Relaxed structures from a DFT study of Ag substituting for Al at the coincidence interface of Al-terminated θ-CuAl2(001) with two sheets of graphene

They can include metastable forms and reference structures, such as a clean host or a free molecule. Learned potentials proposed many of the starting structures, and made any amorphous part.

A slab (AgAl59C80Cu30), relaxed in r2SCAN+rVV10 with the first 58 atoms held:
170
Lattice="5.9905 5.9905 0 -11.981 5.9905 0 0 0 29.23" pbc="T T F"
C -1.664 1.918 9.841
C -3.055 2.309 9.832
C 0.729 2.502 9.838
C -0.66 2.914 9.816
C -5.859 3.106 9.823
C -1.061 4.307 9.814
C -2.451 4.716 9.832
C -7.655 4.902 9.823
C 1.332 4.911 9.85
C -9.041 5.315 9.835
C -0.06 5.302 9.836
C -5.254 5.507 9.826
C 3.722 5.499 9.838
C 2.335 5.91 9.822
C -11.84 6.102 9.85
C -2.864 6.102 9.829
C -4.254 6.506 9.815
C -9.45 6.704 9.817
C -10.842 7.105 9.822
C 1.934 7.302 9.817
C -8.452 7.706 9.832
C 0.545 7.71 9.835
C -4.659 7.897 9.829
C -6.044 8.309 9.832
C -2.257 8.504 9.838
C -8.843 9.097 9.841
C -1.26 9.5 9.814
C -6.454 9.7 9.814
C -7.846 10.1 9.816
C -5.459 10.701 9.836
C 1.737 3.51 9.893
C -3.456 3.708 9.882
C -4.858 4.113 9.86
C -6.648 5.902 9.86
C 4.729 6.506 9.893
C -0.46 6.701 9.895
C -1.862 7.109 9.878
C -7.053 7.305 9.882
C -3.652 8.898 9.878
C -4.059 10.301 9.895
Cu -1.098 0.675 12.141
Cu 1.895 3.673 12.141
Cu -3.961 3.789 12.129
Cu -6.971 6.799 12.129
Cu -0.973 6.787 12.128
Cu -3.974 9.788 12.128
Al -3.086 1.701 13.387
Al -0.11 2.755 13.391
Al -7.935 4.728 13.38
Al -1.942 4.727 13.384
Al 3.975 4.66 13.391
Al -10.982 5.792 13.383
Al -4.933 5.828 13.38
Al 1.022 5.769 13.383
Al -9.06 7.675 13.387
Al -3.03 7.73 13.375
Al -6.034 8.819 13.384
Al -0.043 8.815 13.38
C -0.219 1.524 6.486
C -3.019 2.318 6.486
C -4.412 2.722 6.486
C -0.623 2.917 6.485
C -2.016 3.321 6.485
C 1.774 3.516 6.488
C 0.38 3.92 6.486
C -4.816 4.115 6.487
C -6.209 4.519 6.486
C 2.776 4.519 6.486
C -2.42 4.714 6.486
C -3.813 5.118 6.486
C -9.009 5.313 6.486
C -0.024 5.314 6.487
C -10.403 5.717 6.485
C -1.417 5.717 6.487
C -6.613 5.912 6.487
C 2.373 5.912 6.485
C -8.006 6.316 6.486
C 0.979 6.316 6.485
C -4.217 6.512 6.486
C 4.769 6.511 6.488
C -5.61 6.915 6.486
C 3.375 6.915 6.486
C -10.806 7.111 6.485
C -1.821 7.111 6.488
C -3.214 7.514 6.488
C -8.41 7.71 6.486
C 0.576 7.71 6.486
C -9.804 8.113 6.486
C -0.818 8.113 6.487
C -6.014 8.309 6.486
C -7.407 8.712 6.485
C -3.618 8.908 6.488
C -5.011 9.311 6.487
C -1.222 9.507 6.486
C -2.615 9.91 6.487
C -7.811 10.106 6.485
C -5.415 10.705 6.487
C -6.808 11.108 6.487
Cu -1.044 0.732 14.511
Cu 1.954 3.729 14.522
Cu -4.001 3.765 14.503
Cu -6.996 6.765 14.505
Cu -1.006 6.76 14.506
Cu -3.996 9.754 14.503
Al 1.013 1.687 15.721
Al -1.971 2.795 15.705
Al -6.055 4.717 15.695
Al -0.078 4.694 15.714
Al -9.05 5.808 15.712
Al -3.061 5.809 15.709
Al 2.907 5.781 15.721
Al -4.955 7.703 15.711
Al 1.034 7.7 15.708
Al -7.956 8.797 15.719
Al -1.952 8.801 15.71
Al -6.056 10.691 15.722
Cu -1.031 0.75 16.906
Cu 1.973 3.733 16.921
Cu -4.016 3.754 16.899
Cu -1.015 6.745 16.902
Cu -7.01 6.757 16.909
Cu -4.003 9.746 16.899
Al -3.074 1.718 18.078
Al -0.06 2.782 18.098
Al -7.969 4.724 18.087
Al -1.991 4.711 18.088
Al 3.998 4.718 18.109
Al -10.993 5.759 18.127
Al -4.993 5.776 18.09
Al 1.004 5.761 18.096
Al -9.054 7.692 18.11
Al -3.049 7.689 18.073
Al -6.032 8.777 18.097
Al -0.058 8.769 18.088
Cu -1.078 0.823 19.294
Cu -4.032 3.745 19.292
Cu 1.96 3.736 19.322
Cu -7.018 6.736 19.311
Cu -1.024 6.728 19.296
Cu -3.936 9.686 19.287
Ag -6.173 10.568 20.351
Al 0.999 1.68 20.474
Al -1.986 2.83 20.47
Al -6.068 4.702 20.469
Al -0.073 4.695 20.479
Al -9.076 5.771 20.468
Al -3.08 5.78 20.465
Al 2.917 5.777 20.49
Al -4.977 7.686 20.476
Al 1.013 7.68 20.467
Al -8.017 8.73 20.524
Al -1.933 8.77 20.473
Cu -1.07 0.807 21.75
Cu -4.028 3.74 21.735
Cu -1.03 6.734 21.743
Cu -3.958 9.686 21.74
Cu 1.984 3.733 21.791
Cu -7.028 6.749 21.78
Al -11.052 5.687 22.643
Al -3.143 1.669 22.714
Al -0.107 2.846 22.721
Al -7.921 4.669 22.721
Al -1.965 4.678 22.729
Al 4.091 4.688 22.724
Al -4.963 5.784 22.739
Al 1.027 5.806 22.738
Al -9.202 7.55 22.724
Al -3.115 7.613 22.708
Al -6.054 8.832 22.73
Al -0.096 8.802 22.726
